We ran HSE06 on SrMgO2 (P3121) and found that its lowest zone-center optical phonon frequency (negative if imaginary) is 61.35 cm^-1.